| Formula | Symmetry | System | Theory | Lowest optical phonon at the zone centre (negative if imaginary) [cm⁻¹] |
|---|---|---|---|---|
| Ga2AlAs3 | P3m1 | +2% uniaxial strain along [11-20], other dimensions held | GFN1-xTB (tight binding) | 44.09 |
| BrPZn2 | R3m | - | DFT-LDA | 47.82 |
| ordered HfS1.75Se0.25 | R3m | - | PET-OMAD-S (machine-learned potential) | 48.19 |
| Zr3Ni3Sb4 | I-43d | - | DFT (PBEsol) | 91.16 |